W at the Σ13 (431)[-111] symmetric tilt grain boundary in bcc Mo (substituting for Mo, 3.95 solute atoms per nm²) was studied in LAK + Landauer transport (remark: the same calculation in r2SCAN missed its lab check on pure metals' clean boundaries; the solute hardly binds there; the solute's site lies off the boundary plane; may not be converged), where its solute-induced increase in specific grain boundary resistance equals 0.015 fΩ m², its RA equals 0.878 fΩ m², its 1 − T̄ (T̄ = mean electron transmission probability) equals 50.0 % and its conductance per area from the Landauer formula equals 0.5694 ×10¹⁵ S/m². HexSH adsorbed on dried amorphous SiO2, with strained, exposed Si and 1.4 free OH per nm² (undissociated, 0.69 molecules/nm²) was studied in ωB97M-V//r2SCAN+rVV10 (remark: the same calculation in r2SCAN+rVV10 missed its lab check; one small patch, and a learned potential made the glass; the surface is metastable, as it has a lower form), where its adsorption energy, negative when adsorption is favourable equals -1.25 eV. the reaction Ir(Cp)* + O* → Ir* + cyclo[CH(O)CHCHCHCH]* on Ir(211) was studied in harmonic transition-state theory on RPBE//rev-vdW-DF2 (remark: the saddle is only one stage's, and another may be higher; a much lower path may exist; DFT didn't follow the whole path), where its base-10 logarithm of the per-site forward rate constant in s⁻¹ at 200 °C and unit coverages equals -13.4, its base-10 logarithm of the per-site forward rate constant in s⁻¹ at 300 °C and unit coverages equals -8.8, its base-10 logarithm of the per-site forward rate constant in s⁻¹ at 400 °C and unit coverages equals -5.6 and its log10 of the reverse rate coefficient in s⁻¹ per surface site at 300 °C, for unit coverages of the reacting species equals 0.9. Within harmonic transition-state theory on rev-vdW-DF2, TaI5* + AlI2* -> TaI4* + AlI3* on Al-terminated Al3Ta (110) (remark: this method missed its lab check on barriers) is found to have a base-10 logarithm of the per-site forward rate constant in s⁻¹ at 200 °C and unit coverages of 13.0, a base-10 logarithm of the per-site forward rate constant in s⁻¹ at 300 °C and unit coverages of 13.1, a base-10 logarithm of the per-site forward rate constant in s⁻¹ at 400 °C and unit coverages of 13.1 and a log10 of the reverse rate coefficient in s⁻¹ per surface site at 300 °C, for unit coverages of the reacting species of -1.3. Within CCSD(T)//ωB97X-D3(BJ), gaseous Hf(O)H (name: hydridooxohafnium) (remark: not checked against measurements) is found to have a VIE of 7.35 eV, an ionization energy (adiabatic, cation rearranged) of 7.42 eV, a vertical first electron affinity of 1.62 eV, an EA_adiab of 1.69 eV and a vertical detachment energy of the anion of 1.71 eV. Within r²SCAN, an O atom (bonded to 2 In and 1 Ga at 1.88 to 2.13 Å) in underdense amorphous InGaZnO4 of density 5.53 g/cm³ (melt-quench model no. 4, without defects) (remark: such values missed their lab check; a learned potential made the glass) is found to have a ¹⁷O quadrupolar coupling constant C_Q of 4.65 MHz and a ηQ of 0.57. Within transition-state theory on rev-vdW-DF2//r2SCAN+rVV10, the reaction Ru(EtCp)2 → C14H17Ru* + H* (by C-H scission; Ru(EtCp)2 = bis(ethylcyclopentadienyl)ruthenium) at a full inhibitor layer of hexamethyldisilazane (bound by SiMe3(NHSiMe3) → Si2C6H18N* + ½ H2; 1.9 per nm²), less one molecule per cell, on pristine Ru(0001) (1.57 nm² surface unit cell, gas-phase pressure of 10 Pa) (remark: not checked against measurements; a higher saddle may lie on the way; other bonds change too; with estimated vibrations) is found to have a log10(k_−1/s⁻¹) for the reverse step at 250 °C of 7.0 and a base-10 logarithm of the reactive sticking coefficient, 250 °C of 0.0. a single Ru adatom on Cu(100) with Pd in a quarter of its top layer was studied in r2SCAN+rVV10 (remark: this method missed its lab check on metal adatoms; the added element's arrangement is assumed), where its adsorption energy relative to the free atom (negative = bound) equals -3.790 eV. Within HSE06, oxygen vacancy with incorporated hydrogen near the interface between amorphous HfO2 and the amorphous InGa3Zn2O8 beneath it (z = 0.2 Å into amorphous HfO2, with z = 0 at interface 1) (remark: one site in one model; includes a wider rearrangement of the stack; a lower structure may be missing; the passivant doesn't stay bonded at the defect; its depth differs with its charge; not checked against measurements) is found to have a detachment energy of hydrogen as a free atom when the Fermi level lies at the valence band edge of amorphous InGa3Zn2O8 of 5.84 eV, a binding energy of H relative to a free H atom (positive if bound), Fermi level at midgap of amorphous InGa3Zn2O8 of 4.41 eV and a binding energy Eb referenced to an isolated H atom, positive for a bound state, for the Fermi level at the conduction band minimum of amorphous InGa3Zn2O8 of 2.98 eV. A Zn atom (bonded to 4 O at 1.91 to 2.11 Å) (the higher in coupling of 2 such) in amorphous In-Zn oxide (In:Zn = 1:5) (defect-free, quenched sample 2) was studied in r2SCAN with semicore states (remark: such values missed their lab check; a learned potential made the glass; the sign means little, as η is near 1), where its ⁶⁷Zn quadrupolar coupling constant C_Q equals -19.8 MHz. PdNiSi [#189] (relaxed using the r2SCAN functional) was studied in LAK + Boltzmann transport with a constant relaxation time (remark: the same calculation in r2SCAN missed its lab check on Hall coefficients for a constant mean free path; the mean Hall coefficient's sign depends on the scattering that is assumed), where its ordinary Hall effect (OHE) coefficient in a weak a-axis magnetic field at 295 K (negative for electrons) equals 3.41 ×10⁻¹⁰ m³/C, its ordinary Hall resistivity per unit field ρH/B at 295 K for weak B along c (negative for electron-like conduction) equals -10.3 ×10⁻¹⁰ m³/C and its orientationally averaged weak-field ordinary Hall coefficient at 295 K equals -1.18 ×10⁻¹⁰ m³/C. Sc-Si divacancy in ScSi [Cmcm] was studied in PBEsol (remark: the same calculation in r2SCAN missed its lab check on diffusion in compounds), where its migration barrier along c equals 1.29 eV and its activation energy for diffusion along c (formation + migration), stoichiometric crystal at 300 °C equals 5.01 eV. bcc W(110) with 7.9 × 10¹⁴ atoms/cm² of randomly deposited H after a post-deposition anneal (2-sample average, 114 Å² lateral cell) was studied in PBEsol + Boltzmann transport (remark: the same calculation in r2SCAN missed its lab check), where its non-specularity 1 − p of electron scattering (0 if specular) equals 0.260, its direction-averaged (ρ − ρ_bulk)·d per surface of a thick film equals 3.49 μΩ cm nm, its (ρ − ρ_bulk)·d per surface of a thick film, current parallel to [001] equals 3.15 μΩ cm nm and its (ρ − ρ_bulk)·d per surface of a thick film, current parallel to [1-10] equals 3.83 μΩ cm nm. Within transition-state theory on HSE06-D3(BJ)//r2SCAN+rVV10, MoO2Br2 adsorbed on a full inhibitor layer of bis(dimethylamino)dimethylsilane (bound by SiMe2(NMe2)2 + H* → SiC4H12N* + C2H7N; 1.8 per nm²), less one molecule per cell, on amorphous Al2O3 with 7.2 OH/nm² (1.11 nm² surface unit cell, gas-phase pressure of 10 Pa) (remark: not checked against measurements; one patch of a glass that a learned potential made; the slab has a lower form; with estimated vibrations) is found to have a base-10 logarithm of the equilibrium fractional coverage of the intact adsorbate at 400 °C, without reactions of -1.7. the gas-phase reaction Si(CH3)3(OCH3) + Si(OH)(NH2)3 → Si(CH3)3(OSi(NH2)3) + CH3OH (second reactant: a molecular model of a silanol on nitride; surface modeled: silicon nitride) was studied in transition-state theory with Eckart tunneling on PBE0-D3(BJ)//ωB97X-D3(BJ) (remark: not checked against measurements), where its log10(k∞/cm³ molecule⁻¹ s⁻¹) at 100 °C equals -31.4, its log10(k∞/cm³ molecule⁻¹ s⁻¹) at 200 °C equals -28.4, its log10(k∞/cm³ molecule⁻¹ s⁻¹) at 300 °C equals -26.3 and its log10(k∞/cm³ molecule⁻¹ s⁻¹) at 400 °C equals -24.9. hexagonal TaB2 (relaxed using the r2SCAN functional) was studied in LAK + Boltzmann transport with a constant mean free path (remark: not checked against measurements), where its orbital magnetoresistance with the field perpendicular to the current (three-axis average, field × mean free path = 100 T nm) equals 1.2 %, its orbital magnetoresistance with the field perpendicular to the current (three-axis average, field × mean free path = 1000 T nm) equals 25 %, its orbital magnetoresistance with field parallel to current (average of three axes, B times mean free path = 100 T nm) equals 0.50 % and its orbital magnetoresistance with field parallel to current (average of three axes, B times mean free path = 1000 T nm) equals 13 %.